Computed values

Crystal & Space group & System & Method & Remark & Result \\
\hline
Mg in place of Ti paired with a vacancy of O at the head-to-tail 90° domain wall on (101) in tetragonal PbTiO3 & - & charge 0, defect at (0.5, 0.5, 0.5) and (0.5, 0.5, 0) of the non-polar parent's cell, one defect per 89 Å² of wall & r²SCAN on r²SCAN+rVV10 geometries & not checked against measurements; a lower bound & maximum cumulative energy rise as the domain wall passes the defect, easier direction 0.387 eV; E_a for domain-wall motion past the defect (overall, hard direction) 0.492 eV; barrier to domain-wall motion in the defect-free reference, same wall area 0.047 eV \\
monoclinic indium gallium zinc oxide (InGaZnO4) & #10 & Ga vacancy, ordered cation arrangement, net magnetization 1 μB (q = -2), 0 μB (q = -3) & r²SCAN + one-dimensional multiphonon theory with HSE06 coupling & one charge is never the lowest (negative U); the same atoms are lower as another defect; less sure for a partly filled level; from an extrapolated curve; other routes probably dominate; such values missed their lab check badly, and real capture can be far faster & direct MPE hole capture cross section at 300 K (initial charge -3) 3.3e-17 cm² \\
gadolinium-doped wurtzite Al0.75Sc0.25N (12.5% of cation sites) & - & zero external stress, random alloy modelled by one Al30Sc12Gd6N48 SQS & r²SCAN & not checked against measurements & unit-cell edge length a 3.326 Å; c 5.076 Å \\
cubic germanium (Ge) & #227 & relaxed [111] tensile loading at a fixed hydrostatic pressure of 8 GPa, with the pressurized crystal as the stress and strain reference & r²SCAN & - & transverse strain perpendicular to the loading direction and to [1-10] at 15% tensile strain -2.3 %; transverse strain perpendicular to the loading direction and to [1-10] at 17.5% tensile strain -2.9 %; transverse strain perpendicular to the loading direction and to [1-10] at 20% tensile strain -3.4 %; transverse strain perpendicular to the loading direction and to [1-10] at 22.5% tensile strain -3.9 %; transverse strain perpendicular to the loading direction and to [1-10] at 25% tensile strain -4.7 % \\